gaseous BClI⁺, singlet, cation of: chloroiodoboron
functional: ωB97X-D3(BJ)
B–Cl interatomic distance: 1.617 Å
B–I interatomic distance: 1.959 Å
Cl-B-I bond angle: 180 deg

initial complex of BCl$_3$ with SiH$_3$N(CH$_3$)$_2$ on the gas-phase ligand-exchange pathway to BCl$_2$N(CH$_3$)$_2$ + SiH$_3$Cl, singlet
functional: ωB97X-D3(BJ)
interatomic distance R(B-Cl) for the bond cleaved during the reaction: 1.85 Å
boron-chlorine bond order from Mayer analysis for the bond that the reaction breaks: 1.09
interatomic distance R(Si-N) for the bond cleaved during the reaction: 1.84 Å
silicon-nitrogen bond order from Mayer analysis for the bond that the reaction breaks: 0.81
d(B–N) for the bond formed by the reaction: 1.62 Å
B-N Mayer bond order (bond formed by the reaction): 0.81

addition channel of the gas-phase MoO$_2$Br$_2$ + BCl$_3$ reaction leading to MoO(BCl$_2$O)Br$_2$Cl
functional: ωB97X-D3(BJ)
B···Cl separation in the product after cleavage of this bond: 3.41 Å
product Mayer bond order for the broken boron–chlorine bond: 0.00
interatomic distance R(Mo-Cl) of the newly created bond in the product: 2.28 Å
Mayer's bond order for the new molybdenum-chlorine bond in the reaction product: 1.11
interatomic distance R(B-O) of the newly created bond in the product: 1.35 Å
Mayer's bond order for the new boron-oxygen bond in the reaction product: 1.28

intermediate of the gas-phase ligand exchange Ni(tmeda)Cl2 + BH3 → NiH(tmeda)Cl + BH2Cl, triplet, with both the old and the new bonds; tmeda: tetramethylethylenediamine
functional: ωB97X-V
d(B–Cl) for the bond formed by the reaction: 1.98 Å
B-Cl Mayer bond order (bond formed by the reaction): 0.69

gaseous BCl2(PH3)⁺, singlet, cation of: dichloro(phosphine)boron
functional: ωB97X-D3(BJ)
boron–chlorine distance (centre to ligand): 1.701 Å
B–P interatomic distance: 1.972 Å
Cl–B–Cl interatomic angle: 128 deg
smallest angle subtended at boron by its chlorine and phosphorus neighbours: 115 deg
largest ∠Cl–B–P: 117 deg

an intermediate of the gas-phase ligand exchange Nb(CH3)3Cl2 + BH3 → NbH(CH3)3Cl + BH2Cl, singlet, with both the old and the new bonds
functional: ωB97X-D3(BJ)
d(B–Cl) for the bond formed by the reaction: 1.86 Å
B-Cl Mayer bond order (bond formed by the reaction): 0.91

transition state for the gas-phase ligand-exchange reaction RhCl3 + BH3 → RhHCl2 + BH2Cl, triplet channel
functional: ωB97X-D3(BJ)
distance between the B and Cl atoms of the bond being made: 1.96 Å
Mayer's bond order for the nascent boron-chlorine bond: 0.68

gaseous BCl3(AsH3), name: (arsine)trichloroboron
functional: ωB97X-D3(BJ)
boron–chlorine distance (centre to ligand): 1.818 Å
B–As interatomic distance: 2.114 Å
As-B-Cl bond angle: 104 deg
Cl–B–Cl interatomic angle: 114 deg

pre-reaction complex of the gas-phase ligand exchange IrCl3 + BH3 → IrHCl2 + BH2Cl, spin multiplicity 3
functional: ωB97X-D3(BJ)
d(B–Cl) for the bond formed by the reaction: 3.07 Å
B-Cl Mayer bond order (bond formed by the reaction): 0.06

BCl$_3$···H$_2$O$_2$ precursor complex on the gas-phase protolysis pathway to BCl$_2$OOH + HCl, singlet
functional: ωB97X-D3(BJ)
interatomic distance R(B-Cl) for the bond cleaved during the reaction: 1.83 Å
boron-chlorine bond order from Mayer analysis for the bond that the reaction breaks: 1.13
interatomic distance R(H-O) for the bond cleaved during the reaction: 0.99 Å
hydrogen-oxygen bond order from Mayer analysis for the bond that the reaction breaks: 0.91
d(B–O) for the bond formed by the reaction: 1.68 Å
B-O Mayer bond order (bond formed by the reaction): 0.71

gaseous BCl3(SMe2)
functional: PBE0-D3(BJ)
interatomic distance between the central boron atom and the chlorine atom of the ligand: 1.823 Å
interatomic distance between the central boron atom and the sulfur atom of the ligand: 1.997 Å
IAO atomic charge at the B center: -0.01 e
central-atom B charge from Bader charge analysis: 1.92 e

the transition state of the gas-phase ligand exchange BCl3 + SiH3N(CH3)2 → BCl2N(CH3)2 + SiH3Cl, singlet path
functional: ωB97X-D3(BJ)
distance between the B and Cl atoms of the bond being broken: 2.14 Å
bond order (Mayer) of the B–Cl bond undergoing cleavage: 0.57
distance between the Si and N atoms of the bond being broken: 2.17 Å
bond order (Mayer) of the Si–N bond undergoing cleavage: 0.46
distance between the B and N atoms of the bond being made: 1.51 Å
Mayer's bond order for the nascent boron-nitrogen bond: 0.97

gaseous BCl2(NMe3)⁺, singlet, cation of: dichloro(trimethylamine)boron
functional: ωB97X-D3(BJ)
boron–chlorine distance (centre to ligand): 1.715 Å
B–N interatomic distance: 1.555 Å
Cl–B–Cl interatomic angle: 123 deg
smallest angle subtended at boron by its chlorine and nitrogen neighbours: 118 deg
largest ∠Cl–B–N: 120 deg

reaction BCl$_3$(g) + SiH$_2$Cl$_2$(g) → BCl$_2$SiHCl$_2$(g) + HCl(g)
functional: ωB97X-D3(BJ)
r(B–Cl) of the reacting bond in the first reactant: 1.74 Å
Mayer bond order of the reacting B-Cl bond in the first reactant: 1.33
net charge on the B atom in reactant 1 by Hirshfeld partitioning: 0.16 e
internuclear distance of the reacting H–Si bond in the second reactant: 1.47 Å
MBO of the reacting H–Si bond in reactant 2: 0.94

gaseous BCl2(PH3), name: dichloro(phosphine)boron
functional: ωB97X-D3(BJ)
boron–chlorine distance (centre to ligand): 1.774 Å
B–P interatomic distance: 1.847 Å
Cl–B–Cl interatomic angle: 123 deg
Cl-B-P bond angle: 118 deg

gaseous BCl2(O2CH)
functional: PBE0-D3(BJ)
interatomic distance between the central boron atom and the chlorine atom of the ligand: 1.742 Å
shortest B-O bond in the coordination sphere of the central atom: 1.365 Å
longest B–O coordination distance at the B center: 2.923 Å
IAO atomic charge at the B center: 0.36 e
central-atom B charge from Bader charge analysis: 2.19 e

gaseous BCl2(StBu)
functional: PBE0-D3(BJ)
interatomic distance between the central boron atom and the chlorine atom of the ligand: 1.753 Å
interatomic distance between the central boron atom and the sulfur atom of the ligand: 1.774 Å
IAO atomic charge at the B center: 0.01 e
central-atom B charge from Bader charge analysis: 1.93 e

BCl$_3$···HN(CH$_3$)$_2$ precursor complex on the gas-phase protolysis pathway to BCl$_2$N(CH$_3$)$_2$ + HCl, singlet
functional: ωB97X-D3(BJ)
interatomic distance R(B-Cl) for the bond cleaved during the reaction: 1.84 Å
boron-chlorine bond order from Mayer analysis for the bond that the reaction breaks: 1.15
interatomic distance R(H-N) for the bond cleaved during the reaction: 1.02 Å
hydrogen-nitrogen bond order from Mayer analysis for the bond that the reaction breaks: 0.93
d(B–N) for the bond formed by the reaction: 1.63 Å
B-N Mayer bond order (bond formed by the reaction): 0.81

gaseous BCl2(NHtBu)⁺, doublet, cation of: (tert-butylamino)dichloroborane
functional: ωB97X-D3(BJ)
boron–chlorine distance (centre to ligand): 1.709 Å
B–N interatomic distance: 1.506 Å
Cl–B–Cl interatomic angle: 127 deg
smallest angle subtended at boron by its chlorine and nitrogen neighbours: 116 deg
largest ∠Cl–B–N: 117 deg

BCl$_3$···HCOOH precursor complex on the gas-phase protolysis pathway to BCl$_2$OCHO + HCl, singlet
functional: ωB97X-D3(BJ)
interatomic distance R(B-Cl) for the bond cleaved during the reaction: 1.87 Å
boron-chlorine bond order from Mayer analysis for the bond that the reaction breaks: 1.03
interatomic distance R(H-O) for the bond cleaved during the reaction: 1.00 Å
hydrogen-oxygen bond order from Mayer analysis for the bond that the reaction breaks: 0.84
d(B–O) for the bond formed by the reaction: 1.58 Å
B-O Mayer bond order (bond formed by the reaction): 0.74

the transition state of the gas-phase ligand exchange VOCl3 + BH3 → VH(O)Cl2 + BH2Cl, singlet path, step 1 of 2
functional: ωB97X-D3(BJ)
d(B–Cl) for the bond formed by the reaction: 1.99 Å
B-Cl Mayer bond order (bond formed by the reaction): 0.63

initial complex of Ta(CH$_3$)$_3$Cl$_2$ with BH$_3$ on the gas-phase ligand-exchange pathway to TaH(CH$_3$)$_3$Cl + BH$_2$Cl, singlet
functional: ωB97X-D3(BJ)
d(B–Cl) for the bond formed by the reaction: 3.50 Å
B-Cl Mayer bond order (bond formed by the reaction): 0.00

gaseous BCl2(NC4H8), NC4H8: pyrrolidino
functional: PBE0-D3(BJ)
interatomic distance between the central boron atom and the chlorine atom of the ligand: 1.767 Å
interatomic distance between the central boron atom and the nitrogen atom of the ligand: 1.381 Å
IAO atomic charge at the B center: 0.22 e
central-atom B charge from Bader charge analysis: 2.11 e

first-order saddle point on the gas-phase protolysis pathway from BCl$_3$ + NH$_3$ to BCl$_2$NH$_2$ + HCl, singlet path
functional: ωB97X-D3(BJ)
distance between the B and Cl atoms of the bond being broken: 2.57 Å
bond order (Mayer) of the B–Cl bond undergoing cleavage: 0.39
distance between the H and N atoms of the bond being broken: 1.24 Å
bond order (Mayer) of the H–N bond undergoing cleavage: 0.47
distance between the B and N atoms of the bond being made: 1.51 Å
Mayer's bond order for the nascent boron-nitrogen bond: 1.06